DFT results

| formula | case | functional | remark | ETS relative to neutral DB + NH3(g) [eV] |
|---|---|---|---|---|
| an As dangling bond (backed by one Al, one Ga and one In) near the interface of Al2O3 on As-terminated In0.5Ga0.5As(001) | 1.1 Å into the In0.5Ga0.5As from interface 1, the upper As-terminated (001) face of In0.5Ga0.5As against Al2O3, total charge 0, reaction: among the atoms of As• + NH3, a step that breaks As-As and N-H and forms As-H and As-N | r²SCAN | one path at one site in one model; a more direct path may be much lower; not checked against measurements | 0.64 |
| near-interface Si dangling bond with three O back-bonds at SiO2/Si-strained Si0.75Ge0.25(001) | 3.6 Å into the amorphous SiO2 from interface 2, total charge 0, reaction: Si• + NH3 → Si-NH2 + H | HSE | one path at one site in one model; the bonds that change differ from those named; more than one step, with one saddle converged; not checked against measurements | 0.15 |